Simulation summary

PBEsol run on RhPt2Cu8 (C2/m), neutral Rh-on-Cu antisite (site 4 of 4), 33-atom cell, from the pure elements finished: ΔEf = 0.4 eV
PET-OMat-S (machine-learned potential) run on Pb2Mg2Se3Te (P1), neutral Mg_Pb (next to 5 Se and 1 Te), 32-atom cell, chemical potentials of the pure elements finished: ΔEf = -1.1 eV
r2SCAN run on In7GaP7Sb (Cm), neutral In vacancy (site 5 of 7), 32-atom cell, from the pure elements finished: ΔEf = 4.0 eV
HSE06+D3(BJ) run on V2WTaS8 (P-6m2), neutral S_V, 36-atom cell, chemical potentials of the pure elements (remark: doubtful: it includes the strain energy of another functional's geometry) finished: ΔEf = 4.9 eV